Calculated properties

## amorphous In-Ga-Zn oxide (In:Ga:Zn = 1:4:1), O atom (of a hydroxyl; neighbours Ga at 1.85 Å (which has 4 O), In at 2.11 Å (5 O); H at 1.020 Å; 1.02 Å from the defect) at interstitial H (charge +1; as a hydroxyl; nearest metals In at 2.4 Å, Ga at 2.5 Å, Ga at 2.6 Å, Ga at 2.8 Å and Ga at 3.0 Å)
r2SCAN with a full core hole results
remark: such values missed their lab check; a learned potential made the glass
O K-edge NEXAFS onset shift referenced to the same atom without the defect: 2.30 eV
O K-edge XAS spectral centroid relative to that of the same atom in the absence of the defect: 1.49 eV

## bare silicon (001) surface with a 2×1 reconstruction, band of the Ge-H stretch of GeH bonded to three Si (one mode per cell) at the reacting site after the step H2O(g) → OH* + H* (at neighbouring atoms of two dimers in one row (bare Ge and bare Ge)), 2.4 nm² surface cell
r2SCAN+rVV10 results
remark: the product may have lower forms
ω$_{harm}$: 2100 1/cm
anharmonic vibrational frequency in the Morse approximation: 2021 1/cm
harmonic freq. (deuterated, H → D): 1495 1/cm

## hydroxylated α-cristobalite SiO$_2$(101) (4.9 OH/nm², as single silanols) with 0.6 HCl/nm² added, recoil ejection of H2O from the surface, non-covalently held H$_2$O, kicked as one body along the outward surface normal, O depth 0.34 Å from the topmost atom, 1.63 nm² cell, 0 K
PBEsol on r2SCAN geometries results
remark: not checked against measurements
neutral H$_2$O removal energy at frozen geometry: 0.73 eV

## excess oxygen atom in a-Ti$_{47}$N$_{33}$O$_{20}$, strongest binding site per cell, averaged across cells
r2SCAN results
remark: a most stable site has a host atom moved to another place, and a lower one may have been missed; a learned potential made the glass
d$_{min}$(O–host): 1.93 Å
CN(O): 3.7

## rearranged bare-surface C54-TiSi$_2$(001) with 0.6 N atoms per nm² adsorbed, 1.57 nm² supercell
r2SCAN+rVV10 results
remark: a rebuilt layer, which a real surface needn't reach
broken back-bond count per simulation cell: 11

## Rh(hfac)(CO)2 adsorbed on Rh(211) precovered with 4.5 Si per nm², 1.78 nm² cell, hfac: hexafluoroacetylacetonate
RPBE//rev-vdW-DF2 results
remark: the same calculation in rev-vdW-DF2 missed its lab check on clean surfaces; it binds differently on the clean surface
adsorption energy relative to that on the clean surface (positive = destabilized): 0.95 eV

## second transition state in the aqueous oxidation of the Ge-Si bond of Ge(OH)2-Si on an edge of a ten-atom cage cut from silicon and capped with H, as on a (100) face, with Si elsewhere (a cluster model of SiGe) by peracetic acid, 3 further explicit waters, etchant at 1 mol/L, multistep oxidation; at this point: Ge-O forms, Ge-Si breaks and O-O breaks
B3LYP-D4/C-PCM results
Ge–Si distance to the leaving group: 2.574 Å
imaginary frequency (absolute value): 79 1/cm
interatomic distance r(Ge-O) for the developing bond: 2.686 Å
∠(incoming group···central atom–leaving group): 40 degrees

## the gas-phase addition WOF4 + BCl3 → W(BCl2O)ClF4
ωB97X-D3(BJ) results
Hirshfeld charge of the tungsten atom in the product: 0.91 e
Hirshfeld charge of the boron atom in the product: 0.24 e

## cleavage of the Ge–O bond of the germanium silicate cluster model GeF$_3$-OSi(OH)$_3$ by HF$_2$⁻ in water, associative attack at 1 molar etchant, with 3 more water molecules included explicitly
r2SCAN-D4/SMD//B3LYP-D4 results
remark: this method missed its lab check; no saddle was found, so a constrained structure stands in for it
Gibbs energy of activation for TS1 measured from the separated reactants (Ge-F formation and H transfer, 25 °C): -3.0 kJ/mol

## hydroxylated α-phase Al$_2$O$_3$(0001) at 15.3 bridging OH per nm², reaction O-H* + SiBr4 → O-SiBr3* + HBr (first ligand exchange), cell area 1.37 nm²
transition-state theory on r2SCAN+rVV10 results
remark: this method missed its lab check on barriers
log10(k/s⁻¹) from the adsorbed state at 300 °C: 3.9
log10(k/s⁻¹) from the adsorbed state at 400 °C: 5.2

## Pca2_1 HfO$_2$(111) ferroelectric capacitor with Au(111) electrodes under short-circuit boundary conditions, single-domain slab with 6 cation planes, fcc gold strained to fit it, atomically abrupt interfaces, polarization measured from the cubic fluorite structure
r2SCAN+rVV10 results
remark: not checked against measurements; the electrode is strained by up to 7.7%; an electrode reconstructed
normal component of the electric field within the film (negative if directed against the polarisation): -3.8 MV/cm

## bare hex-La$_2$O$_3$(0001), ordered monolayer of the amine C4H11N (R-NH2 → RNH2*, R = butyl), 3.74 molecules/nm², 2 per cell
optB88-vdW on rev-vdW-DF2 geometries results
remark: this kind of calculation missed its lab check; such changes were mostly too negative
work function change upon coating (vacuum level shift, no band bending): -1.20 eV

## gaseous MoO2Cl(OMe), name: chloro(methoxo)dioxomolybdenum
binary-encounter-Bethe (BEB) theory on Hartree-Fock orbitals with an ωB97M-V threshold results
remark: not checked against measurements
k$_{iz}$ (Maxwellian, T$_e$ = 2 eV): 9.7e-17 m³/s
k$_{iz}$ (Maxwellian, T$_e$ = 3 eV): 1.2e-15 m³/s
k$_{iz}$ (Maxwellian, T$_e$ = 5 eV): 1e-14 m³/s

## gaseous SiCl2(iPr-amd), name: dichloro(N,N'-diisopropylacetamidinato)silicon
ωB97M-V//ωB97X-D3(BJ) results
remark: not checked against measurements
IE_ad: 4.47 eV

## clean Ir(111), ordered monolayer of the amine C8H19N (R-NH2 → RNH2*, R = octyl), 4.49 molecules/nm², 2 per cell
optB88-vdW on rev-vdW-DF2 geometries results
remark: not checked against measurements; a thicker slab probably binds a little more strongly
ΔE$_{rxn}$ per molecule (vs uncoated surface + gas, negative if favourable): -1.85 eV

## NH$_2$/NH-terminated β-Si$_3$N$_4$(0001) (6.0 and 6.0 nm⁻², respectively), reaction N-H* + InEt3 → N-InEt2* + C2H6 (first ligand exchange), cell area 1.50 nm²
transition-state theory on r2SCAN+rVV10 results
remark: this method missed its lab check on barriers
log10(k/s⁻¹) from the adsorbed state at 100 °C: -3.2
log10(k/s⁻¹) from the adsorbed state at 200 °C: 0.2
log10(k/s⁻¹) from the adsorbed state at 300 °C: 2.4
log10(k/s⁻¹) from the adsorbed state at 400 °C: 4.0